DFT results

r²SCAN gives tetragonal SrZnAl₃ (I4mm, tetragonal) an imaginary dielectric function ε2 (interband only) at 3 eV of 21 and an imaginary dielectric function ε2 (interband only) at 5 eV of 4.5.
r2SCAN+U+rVV10 predicts that Cs3BaMn2Br9 (P-3m1) has an enthalpy of formation of -1.82 eV atom⁻¹.
r2SCAN+U predicts that SrFeCr2O8 (C2/m) has a mn* at 5° to the bc-plane normal of 2.2 m0, a b-axis electron effective mass of 5.0 m0 and an electron effective mass me* at 5° from c of 13 m0.
r2SCAN+rVV10 gives orthorhombic Sr₃AlBi₃ (Cmce, orthorhombic) an enthalpy of formation of -0.91 eV atom⁻¹.